With r2SCAN + Kubo-Greenwood on PBEsol geometries, we obtain for amorphous Co65Ta35 (melt-quenched, begun with parallel moments, atoms at rest) (remark: the same calculation in PBEsol missed its lab check on glasses; from only two cells; some moments ended antiparallel, which may not be the lowest order; this functional tends to overestimate metals' moments; a learned potential made the glass) a residual resistivity of one spin channel alone, spin parallel to the starting moments of 320 uOhm cm and a single-channel residual resistivity for spin opposite to the starting moments of 360 uOhm cm.

With r2SCAN + Kubo-Greenwood on PBEsol geometries, we obtain for randomly placed V atoms on Al sites in NiAl (Pm-3m) (2.8 per 100 lattice sites, or 6% of the Al sites, begun with parallel moments, atoms at rest, averaged over directions) (remark: this functional tends to overestimate metals' moments) a residual electrical resistivity of the up-spin subband alone (initial moments taken as spin up) of 81 uOhm cm and a residual resistivity ρ_↓ of the spin channel antiparallel to the initial magnetic moments of 57 uOhm cm.

Calculations on randomly placed Cr atoms on Mo sites in molybdenum (Mo) (Im-3m, #229) (6.0 per 100 lattice sites, begun with parallel moments, atoms at rest, averaged over directions) with LDA + Kubo-Greenwood on PBEsol geometries (remark: the extrapolation to zero broadening is over 20% unsure) yield a residual electrical resistivity of the up-spin subband alone (initial moments taken as spin up) of 2.2 uOhm cm and a residual resistivity ρ_↓ of the spin channel antiparallel to the initial magnetic moments of 2.2 uOhm cm.

With r2SCAN + Kubo-Greenwood on PBEsol geometries, we obtain for randomly placed Ni atoms on Si sites in dinickel silicide (Ni2Si) (Pnma, #62) (6.2 per 100 lattice sites, or 19% of the Si sites, begun with parallel moments, atoms at rest, averaged over directions) (remark: this functional tends to overestimate metals' moments) a residual electrical resistivity of the up-spin subband alone (initial moments taken as spin up) of 130 uOhm cm and a residual resistivity ρ_↓ of the spin channel antiparallel to the initial magnetic moments of 210 uOhm cm.

With r2SCAN + Kubo-Greenwood on PBEsol geometries, we obtain for the amorphous phase of Ni36Al24O40 (melt-quenched, begun with parallel moments, atoms at rest) (remark: the same calculation in PBEsol missed its lab check on glasses; the cells have too few levels near the Fermi level for a sure extrapolation; the true value may be far higher, owing to localization; its elements have begun to separate, so it may depend on the cell's size; one sample has a void; this functional tends to overestimate metals' moments; a learned potential made the glass) a residual resistivity of one spin channel alone, spin parallel to the starting moments of 1500 uOhm cm and a single-channel residual resistivity for spin opposite to the starting moments of 1400 uOhm cm.